{"formula": "tetragonal MoSi₂", "sg": "I4/mmm", "case": "complex of one Mo atom on an Si site and one Si vacancy", "xc": "r2SCAN", "remark": "this method missed its lab check on diffusion in compounds; a lower path may exist; uses lower magnetic states in which it wasn't relaxed; may not be converged with the cell's size", "Q∥c (formation plus migration), stoichiometric crystal at 300 °C [eV]": 8.94}